Calculated properties

When H8 Mg2 Ra1 Ru1 (space group P4_2/mmc, #131) is calculated with DFT (r2SCAN), the r2SCAN band gap without spin-orbit coupling is 2.28 eV.